{"formula": "B1 ZrC", "case": "p-type transport", "xc": "r2SCAN+SOC", "remark": "The undoped crystal's own electrons and holes change the coefficient by 10 μV/K or more up to 10²¹ per cm³ at 300 K, up to 10²¹ at 600 K and up to 10²¹ at 900 K, and the second set's often at heavier doping and lower temperature too. Those values, of which some even have their sign reversed, hang on the overlap, and on giving electrons and holes the same relaxation time. r2SCAN can close a real gap. HSE06 gives these bands no gap", "Seebeck coefficient at 300 K (doping 1e+18 per cm³) [μV/K]": -10, "Seebeck coefficient at 300 K (doping 1e+19 per cm³) [μV/K]": -9, "Seebeck coefficient at 300 K (doping 1e+20 per cm³) [μV/K]": -9, "Seebeck coefficient at 300 K (doping 1e+21 per cm³) [μV/K]": 1}
{"formula": "tetragonal Ba₅Bi₂O₂", "sg": "P4/mmm", "case": "electrons in the conduction band", "xc": "r2SCAN+SOC", "remark": "The undoped crystal's own electrons and holes change the coefficient by 10 μV/K or more up to 10¹⁸ per cm³ at 300 K, up to 10¹⁹ at 600 K and up to 10²⁰ at 900 K, and the second set's often at heavier doping and lower temperature too. Those values, of which some even have their sign reversed, hang on the gap, and on giving electrons and holes the same relaxation time. r2SCAN usually makes a gap too narrow. HSE06 gives these bands a gap of 0.16 eV", "Seebeck coefficient at 600 K (doping 1e+18 per cm³) [μV/K]": -6, "Seebeck coefficient at 600 K (doping 1e+19 per cm³) [μV/K]": -115, "Seebeck coefficient at 600 K (doping 1e+20 per cm³) [μV/K]": -92}
{"formula": "Sr2TeS", "sg": "R-3m", "case": "electrons", "xc": "r2SCAN+SOC", "Seebeck coefficient at 600 K (doping 1e+18 per cm³) [μV/K]": -582, "Seebeck coefficient at 600 K (doping 1e+19 per cm³) [μV/K]": -384, "Seebeck coefficient at 600 K (doping 1e+20 per cm³) [μV/K]": -195, "Seebeck coefficient at 600 K (doping 1e+21 per cm³) [μV/K]": -60}
{"formula": "orthorhombic BaZnTe₂O₇", "sg": "Ama2", "case": "at 600 K", "xc": "r2SCAN", "frequency below which heat is carried in 100 nm grains (50%) [cm-1]": 58, "frequency below which heat is carried in 100 nm grains (90%) [cm-1]": 346}
{"formula": "cristobalite-type BAsO4", "sg": "I-4", "xc": "r2SCAN", "isochoric specific heat at 298 K [J/(g K)]": 0.581}
{"formula": "CaLu2O4", "sg": "Cmcm", "case": "at 300 K", "xc": "r2SCAN", "frequency below which heat is carried in 100 nm grains (50%) [cm-1]": 92, "frequency below which heat is carried in 100 nm grains (90%) [cm-1]": 233}
{"formula": "monoclinic Hg₂SO₄", "sg": "P2/c", "xc": "r2SCAN+rVV10", "mean on site force constant (Hg) [N/m]": 131, "mean on site force constant (S) [N/m]": 1143, "mean on site force constant (O) [N/m]": 342}
{"formula": "orthorhombic Mg₃SiO₄F₂", "sg": "Pnma", "case": "at 300 K", "xc": "r2SCAN", "frequency below which heat is carried (50%) [cm-1]": 100, "frequency below which heat is carried (90%) [cm-1]": 205}